DFT (r2SCAN) predicts that CoGe2RuV2 (Pmn21) has a mean atomic volume of 13.5 A^3/atom.